DFT results

HSE predicts that HfNi3Zn4 [I4/mmm] (on the lattice of HfTi3Zn4) has an electronic DOS in a window of about ±0.2 eV centered on the Fermi energy of 0.421 states/eV per atom, a DOS spin polarization near E$_F$ of -14.66 % and a largest atomic spin magnetic moment of 1.027 Bohr magnetons.
rSCAN predicts that AgNiTi$_2$ [P4/mmm] has an electronic DOS in a window of about ±0.2 eV centered on the Fermi energy of 1.229 states/eV per atom and an average electron speed at the Fermi level of 2.828 10⁵ m/s.
LDA gives SnCGeSi5 [Pmm2] an electronic DOS in a window of about ±0.2 eV centered on the Fermi energy of 0.074 states/eV per atom.
GGA-PBEsol predicts that ordered Ba$_{0.75}$Sr$_{0.25}$ [Pm-3m] has an electronic DOS in a window of about ±0.2 eV centered on the Fermi energy of 1.734 states/eV per atom, an average electron speed at the Fermi level of 2.253 10⁵ m/s, a direction-averaged Drude plasma frequency of 2.373 eV and a ⟨ρλ⟩ (orientational average) of 22.75 10⁻¹⁶ Ω m².
HSE predicts that N$_2$TaTi [Cmc2$_1$] (in the TaWN$_2$ lattice) has an electronic DOS in a window of about ±0.2 eV centered on the Fermi energy of 0.490 states/eV per atom.
HSEsol gives Hf$_2$PdSi$_2$ [Immm] (at p = 4.5 GPa) an electronic DOS in a window of about ±0.2 eV centered on the Fermi energy of 0.387 states/eV per atom.
PBEsol+SOC predicts that Fe$_2$InMn [Fm-3m] has an electronic DOS in a window of about ±0.2 eV centered on the Fermi energy of 0.754 states/eV per atom, a largest atomic spin magnetic moment of 2.772 Bohr magnetons and a maximum absolute local orbital moment of 0.023 Bohr magnetons.
HSE06+D3(BJ) predicts that In$_5$N$_4$ [R-3m] (in the Sc$_5$N$_4$ lattice) has an electronic DOS in a window of about ±0.2 eV centered on the Fermi energy of 0.063 states/eV per atom.
r2SCAN+rVV10 predicts that Al$_3$CuPt$_4$ [P4/mmm] (in the Ni$_4$CuAl$_3$ lattice) has an electronic DOS in a window of about ±0.2 eV centered on the Fermi energy of 0.316 states/eV per atom.
GGA-PBEsol gives orthorhombic NiGe [Pnma] (-1% biaxial strain in the (001) plane) an electronic DOS in a window of about ±0.2 eV centered on the Fermi energy of 0.319 states/eV per atom, a strain energy of 1.768 meV atom⁻¹ and an average in-plane normal stress (+ tensile, − compressive) of -2.207 GPa.
WC predicts that Nb$_3$Sn [Pm-3n] (in the Mo$_3$Sn lattice) has an electronic DOS in a window of about ±0.2 eV centered on the Fermi energy of 1.328 states/eV per atom.
SCAN gives IrMo$_2$Si$_3$ [P4/mmm] (+3% equibiaxial strain in (110)) an electronic DOS in a window of about ±0.2 eV centered on the Fermi energy of 0.636 states/eV per atom, a strain energy of 22.68 meV atom⁻¹ and an average in-plane normal stress (+ tensile, − compressive) of 8.119 GPa.
GGA-PBEsol gives L12 CrPt$_3$ [Pm-3m] (+0.75% equibiaxial strain in (001)) an electronic DOS in a window of about ±0.2 eV centered on the Fermi energy of 1.197 states/eV per atom, an average electron speed at the Fermi level of 2.949 10⁵ m/s, a DOS spin polarization near E$_F$ of 58.16 %, a largest atomic spin magnetic moment of 2.697 Bohr magnetons, a strain energy of 1.852 meV atom⁻¹ and an average in-plane normal stress (+ tensile, − compressive) of 2.652 GPa. Experimentally, unstrained CrPt3 (Pm-3m) has an ordered moment of 2.22 μB (for Cr, 300 K, ordered alloy).
HSEsol gives F$_6$HgKLi [P312] an electronic DOS in a window of about ±0.2 eV centered on the Fermi energy of 0.914 states/eV per atom.
HSE gives MoRuTaV [P4mm] (+1.5% equibiaxial strain in (100)) an electronic DOS in a window of about ±0.2 eV centered on the Fermi energy of 0.255 states/eV per atom, an average electron speed at the Fermi level of 4.676 10⁵ m/s, a strain energy of 11.32 meV atom⁻¹ and an average in-plane normal stress (+ tensile, − compressive) of 7.981 GPa.
MS-B86bl predicts that AuZn$_5$ [P-62m] has an electronic DOS in a window of about ±0.2 eV centered on the Fermi energy of 0.166 states/eV per atom.
LDA predicts that Ag$_5$SbY [P4/mmm] has an electronic DOS in a window of about ±0.2 eV centered on the Fermi energy of 0.513 states/eV per atom.
vdW-DF-cx predicts that BaO$_3$Ta [Pm-3m] (in the BaScO$_3$ lattice) has an electronic DOS in a window of about ±0.2 eV centered on the Fermi energy of 0.250 states/eV per atom.
optB88-vdW gives ordered BaSn$_{0.5}$Ge$_{0.5}$ [Amm2] (+0.75% equibiaxial strain in (001)) an electronic DOS in a window of about ±0.2 eV centered on the Fermi energy of 0.394 states/eV per atom, an average electron speed at the Fermi level of 3.437 10⁵ m/s, a strain energy of 0.644 meV atom⁻¹ and an average in-plane normal stress (+ tensile, − compressive) of 0.436 GPa.
TM predicts that Mn$_2$PtW [P4/mmm] has an electronic DOS in a window of about ±0.2 eV centered on the Fermi energy of 0.727 states/eV per atom, an average electron speed at the Fermi level of 2.927 10⁵ m/s, a DOS spin polarization near E$_F$ of -58.40 % and a largest atomic spin magnetic moment of 2.382 Bohr magnetons.
HISS predicts that Al$_5$Co$_2$Ru$_3$ [P4/mmm] has an electronic DOS in a window of about ±0.2 eV centered on the Fermi energy of 0.287 states/eV per atom.
rev-vdW-DF2 gives NbSb$_2$Sn$_2$Zr [P4mm] (in the ZrNbGe$_2$Sb$_2$ lattice) an electronic DOS in a window of about ±0.2 eV centered on the Fermi energy of 0.299 states/eV per atom.
r²SCAN predicts that GaSc$_2$Zr [P4/mmm] has an electronic DOS in a window of about ±0.2 eV centered on the Fermi energy of 0.867 states/eV per atom, an average electron speed at the Fermi level of 2.984 10⁵ m/s, a direction-averaged Drude plasma frequency of 3.832 eV, an in-plane Drude plasma frequency of 4.296 eV, a ⟨ρλ⟩ (orientational average) of 13.41 10⁻¹⁶ Ω m² and an ab-plane ρ × λ of 10.89 10⁻¹⁶ Ω m².
GGA-PBEsol gives AlP [P-6m2] an electronic DOS in a window of about ±0.2 eV centered on the Fermi energy of 0.313 states/eV per atom, an average electron speed at the Fermi level of 11.46 10⁵ m/s and an energy difference ΔE with respect to the zincblende phase of 409.0 meV atom⁻¹.